Within r²SCAN, polar orthorhombic (Pca21) ZrO₂ with S on 6.25% of the anion sites (zero stress, Zr₃₂O₆₀S₄ supercell, homogeneous switching via Pbcm with O atoms crossing the cation planes) (remark: not checked against measurements) is found to have a ferroelectric switching energy barrier of 72.1 meV per formula unit, a total energy change on polarization reversal with the dopant configuration frozen of -0.2 meV per formula unit and a ferroelectric polarization P_s along c, half of the total reversal 2P_s of 53.2 μC cm⁻². wurtzite-type AlN with magnesium substituted on 16.7% and silicon on 16.7% of the cation sites ((0001) epitaxial film, -3% biaxial strain, alloy modeled by one Al₃₂Mg₈Si₈N₄₈ SQS, polarization reversal of 48 formula units along the lowest path found without constraints) was studied in GGA-PBEsol (remark: not checked against measurements), where its ferroelectric switching energy barrier equals 88.0 meV per formula unit. Within LDA, titanium-doped ZrO₂ in the polar Pca2_1 phase, Ti on 12.5% of cation sites ((111)-oriented film at +2% epitaxial strain, biaxial, one Zr₂₈Ti₄O₆₄ special quasirandom structure, uniform switching through the Pbcm phase, oxygen ions passing through the cation planes) (remark: not checked against measurements; the polar phase is strongly distorted) is found to have a ferroelectric switching energy barrier of 126.0 meV per formula unit, a total energy change on polarization reversal with the dopant configuration frozen of 5.3 meV per formula unit and a ferroelectric polarization P_s along c, half of the total reversal 2P_s of 74.7 μC cm⁻². Within LDA, Pca2₁ ZrO₂ with 6.25% Nd on cation sites, compensated by vacancies on 1.56% of O sites ((111) film with ε_xx = ε_yy = 0% in the film plane, one Zr₃₀Nd₂O₆₃ SQS supercell, homogeneous reversal, former spacer layers carrying the polarization afterwards and former polar layers acting as spacers) (remark: not checked against measurements) is found to have a ferroelectric switching energy barrier of 28.8 meV per formula unit, a total energy change on polarization reversal with the dopant configuration frozen of 22.3 meV per formula unit and a ferroelectric polarization P_s along c, half of the total reversal 2P_s of 48.5 μC cm⁻². Within GGA-PBEsol, Pca2₁ Hf₀.₇₅Zr₀.₂₅O₂ with 6.25% Sr on cation sites, compensated by vacancies on 3.12% of O sites (cell relaxed to zero stress, single Hf₂₃Zr₇Sr₂O₆₂ SQS, all units switched together via the tetragonal structure) (remark: not checked against measurements; the tetragonal structure is distorted) is found to have a ferroelectric switching energy barrier of 61.4 meV per formula unit, a total energy change on polarization reversal with the dopant configuration frozen of 59.7 meV per formula unit and a ferroelectric polarization P_s along c, half of the total reversal 2P_s of 42.3 μC cm⁻². Within HSE06 on r2SCAN+rVV10 geometries, wurtzite AlN with Zn on 16.7% of the cation sites and Ti on 16.7% of the cation sites ((0001) film at +2% biaxial strain, one quasi-random Al32Zn8Ti8N48 cell, lowest unconstrained path found for polarization reversal in 48 formula units) (remark: not checked against measurements) is found to have a ferroelectric switching energy barrier of 69.6 meV per formula unit. polar orthorhombic (Pca21) Hf0.5Zr0.5O2 with Y on 12.5% of the cation sites and W on 6.25% of the cation sites (stress-free, one quasi-random Hf13Zr13Y4W2O64 cell, uniform polarization reversal with the polar and spacer layers swapping roles) was studied in HSE06 on r2SCAN+rVV10 geometries (remark: not checked against measurements), where its ferroelectric switching energy barrier equals 20.4 meV per formula unit. polar orthorhombic (Pca21) Hf0.5Zr0.5O2 with Ba on 6.25% of the cation sites and compensating vacancies on 3.12% of the O sites ((001) film at +2% biaxial strain, one quasi-random Hf15Zr15Ba2O62 cell, uniform polarization reversal with oxygen crossing the cation planes, through Pbcm) was studied in r²SCAN (remark: not checked against measurements), where its ferroelectric switching energy barrier equals 148.0 meV per formula unit, its total energy change on polarization reversal with the dopant configuration frozen equals 0.9 meV per formula unit and its ferroelectric polarization P_s along c, half of the total reversal 2P_s equals 67.4 μC cm⁻². polar orthorhombic HfO₂ (space group Pca2_1) with 3.12% of the cations replaced by La and 3.12% by V (zero stress, single Hf₃₀LaVO₆₄ SQS, lowest-energy unconstrained switching path found, 32 f.u. reversed) was studied in HSE06 on r2SCAN+rVV10 geometries (remark: not checked against measurements), where its ferroelectric switching energy barrier equals 33.9 meV per formula unit. wurtzite-type GaN with lithium substituted on 12.5% and titanium on 25% of the cation sites (zero stress, single Ga₃₀Ti₁₂Li₆N₄₈ SQS, lowest-energy unconstrained switching path found, 48 f.u. reversed) was studied in GGA-PBEsol (remark: not checked against measurements), where its ferroelectric switching energy barrier equals 58.8 meV per formula unit. Within r2SCAN+rVV10, Pca2₁ ZrO₂ with 6.25% Er on cation sites, compensated by vacancies on 1.56% of O sites ((001) film with ε_xx = ε_yy = 0% in the film plane, one Zr₃₀Er₂O₆₃ SQS supercell, homogeneous reversal, former spacer layers carrying the polarization afterwards and former polar layers acting as spacers) (remark: not checked against measurements) is found to have a ferroelectric switching energy barrier of 34.4 meV per formula unit, a total energy change on polarization reversal with the dopant configuration frozen of 15.4 meV per formula unit and a ferroelectric polarization P_s along c, half of the total reversal 2P_s of 48.0 μC cm⁻². Within r²SCAN, polar orthorhombic HfO₂ (space group Pca2_1) with 6.25% of the cations replaced by Y and 6.25% by Ta ((001) film with ε_xx = ε_yy = +2% in the film plane, one Hf₂₈Y₂Ta₂O₆₄ SQS supercell, homogeneous reversal, former spacer layers carrying the polarization afterwards and former polar layers acting as spacers) (remark: not checked against measurements) is found to have a ferroelectric switching energy barrier of 5.6 meV per formula unit, a total energy change on polarization reversal with the dopant configuration frozen of -2.2 meV per formula unit and a ferroelectric polarization P_s along c, half of the total reversal 2P_s of 42.6 μC cm⁻².